Formula; Symmetry; Theory; Result; measured
HfN; P63/mmc; PET-OMat-S (machine-learned potential); B0 239 GPa; HfN (Fm-3m): bulk modulus 260 GPa
YCoC2; Amm2; r2SCAN; "N(E) within ~0.2 eV of EF 0.357 states/eV per atom; mean carrier speed at the Fermi energy 2.342 10⁵ m/s"; -